Computed values

Q: What does DFT (r2SCAN) give for the FrVTe2(001) surface [C2/c] (11.3 Å film)?
A: The largest on-site spin moment is 2.215 μB.

Q: What does sX-LDA give for TaIrO4 [C2/m]?
A: The computed VBM–CBM gap is 2.73 eV.

Q: What does AM05 give for the (10-10) surface of Sr2CaAg6 [P6/mmm] (7.1 Å film) (remark: doubtful: it includes the strain energy of another functional's geometry)?
A: The γ_surf is 0.86 J m-2.

Task: estimate the DFT (r2SCAN) result for an In substitutional on Sn (site 2 of 3) in VSn3S6Se2 [P2/m] (1 in 6).
Answer: electronic density of states near the Fermi level (within about 0.4 eV) 0.315 states/eV per atom, spin polarization near the Fermi level 48.31 %, net spin magnetic moment per cell 1.323 μB and largest on-site spin moment 1.081 μB

Q: What does DFT-LDA give for a neutral Ge vacancy (4-fold site) in Sr2Au4ZnGe3 [P-4m2] (30-atom cell)?
A: The electronic density of states near the Fermi level (within about 0.4 eV) is 0.422 states/eV per atom.

Q: What does MS-PBEl give for the (100) surface of PrCo2Si2 [I4/mmm] (3.9 Å film) (remark: doubtful)?
A: The work function Φ is 3.87 eV.

Q: What does DFT (r2SCAN) give for Pt substituting for Pd in La2PdAs2 [P63/mmc] (1 in 6)?
A: The electronic density of states near the Fermi level (within about 0.4 eV) is 0.214 states/eV per atom.

Q: What does PET-OMAD-S (machine-learned potential) give for Cu5SbAs2Se8 [P1] (far pair)?
A: The pair binding energy (negative = bound) is -0.691 eV.

Q: What does hybrid DFT (HSE06) give for a (110)-cut slab of NbVMn2 (about 10 Å thick, with Fe for the outermost Mn)?
A: The computed VBM–CBM gap is 0.00 eV.

Q: What does DFT (r2SCAN) give for the YbNi4P2(001) surface [P42/mnm] (8.8 Å film)?
A: The work function Φ is 4.09 eV.

Q: What does hybrid DFT (HSE06) give for Te substituting for I in CsH2I [Pmmn] (1 in 8) (remark: doubtful: it includes the strain energy of another functional's geometry)?
A: The substitution energy is 2.40 eV.

Task: estimate the DFT (r2SCAN) result for a (110)-cut slab of Pd4AuCu (about 12 Å thick, with Ag for the outermost Au).
Answer: computed VBM–CBM gap 0.00 eV